Computed values

BaGeSi3O9 (P-6c2, hexagonal), absolute temperature 600 K by r²SCAN -> wavenumber below which vibrational modes carry 50% of the heat current 81 cm-1, wavenumber below which vibrational modes carry 90% of the heat current 342 cm-1
Sr6NiRu2O12 (C2/m, monoclinic), absolute temperature 300 K by r²SCAN+U -> wavenumber below which vibrational modes carry 50% of the heat current 57 cm-1, wavenumber below which vibrational modes carry 90% of the heat current 208 cm-1
botallackite (Cu2(OH)3Cl), absolute temperature 300 K by r²SCAN+rVV10 -> wavenumber below which vibrational modes carry 50% of the heat current 60 cm-1, wavenumber below which vibrational modes carry 90% of the heat current 193 cm-1
Zn2FeSbO6 (R3), at 600 K by r²SCAN+U -> wavenumber below which vibrational modes carry 50% of the heat current 64 cm-1, wavenumber below which vibrational modes carry 90% of the heat current 200 cm-1